When Pb3ZnS4 (P-43m) is calculated with DFT (r2SCAN), the hole eff. mass (directional harmonic avg.) is 0.629 m₀.
We ran DFT (r2SCAN) on orthorhombic beryllium mercury zinc telluride (BeHgZn₃Te₅) (Imm2, #44) and found that its hole eff. mass (directional harmonic avg.) is 0.236 m₀.
When tetragonal ScNbO₄ (scandium niobate) (P4̄m2, #115) (keeping the YNbO₄ lattice) is calculated with DFT (r2SCAN) (remark: doubtful), the hole eff. mass (directional harmonic avg.) is 1.777 m₀.
When cubic Ag₃SO₄F (P4̄3m, #215) (-2.4% (001) biaxial strain) is calculated with DFT (r2SCAN), the hole eff. mass (directional harmonic avg.) is 1.380 m₀, the strain energy per atom is 2.105 meV/atom and the average in-plane normal stress (+ tensile, − compressive) is -1.022 GPa.
When trigonal Hf₂TiS₅Se (P3m1, #156) is calculated with r2SCAN+D3(BJ) (remark: doubtful: the gap is so narrow that the bands may be inverted), the hole eff. mass (directional harmonic avg.) is 0.315 m₀.
When orthorhombic Cd₃PbSe₂Te₂ (Fmm2, #42) is calculated with DFT (r2SCAN), the hole eff. mass (directional harmonic avg.) is 0.782 m₀.
We ran DFT (PBEsol) on GaAl5P4As2 (Cm) and found that its hole eff. mass (directional harmonic avg.) is 0.345 m₀.
When cubic SiCl₄ (silicon tetrachloride) (I4̄3m, #217) (at 1 GPa) is calculated with r2SCAN+rVV10, the hole eff. mass (directional harmonic avg.) is 1.652 m₀ and the median ħω of optical transitions is 10.80 eV.
When triclinic Ga₂Si₄O₁₁ (P1̄, #2) is calculated with SCAN (remark: doubtful), the hole eff. mass (directional harmonic avg.) is 5.360 m₀.
We ran DFT (LDA) on trigonal sodium lithium zinc oxide (NaLiZnO₂) (P3m1, #156) (-1.2% [0001] uniaxial strain) and found that its hole eff. mass (directional harmonic avg.) is 0.982 m₀, its strain energy per atom is 0.700 meV/atom and its stress along the uniaxial loading direction (positive for tension) is -1.393 GPa.
We ran DFT (PBEsol) on monoclinic Li₂CdSiS₂Se₂ (Cc, #9) (+0.75% (001) biaxial strain) and found that its hole eff. mass (directional harmonic avg.) is 0.795 m₀, its strain energy per atom is 0.531 meV/atom and its average in-plane normal stress (+ tensile, − compressive) is 0.588 GPa.
We ran vdW-DF3-opt1 on tetragonal ordered Al₀.₈Ga₀.₂N (I4̄, #82) and found that its hole eff. mass (directional harmonic avg.) is 0.620 m₀.
When vacancy-ordered double perovskite Rb2SeBr6 (Fm-3m) (+2.4% uniaxial strain along [111]) is calculated with TASK, the hole eff. mass (directional harmonic avg.) is 2.289 m₀.
We ran rVV10 on triclinic C₄H₄GaI₃N₂ (P1̄, #2) (-1.6% (001) biaxial strain) (remark: doubtful) and found that its hole eff. mass (directional harmonic avg.) is 1.746 m₀.
We ran DFT (PBEsol) on SiAs2O7 (P63/m) and found that its hole eff. mass (directional harmonic avg.) is 2.741 m₀.
When BaSrZrTiO6 (F-43m) is calculated with GLLB-SC (remark: doubtful), the hole eff. mass (directional harmonic avg.) is 1.417 m₀.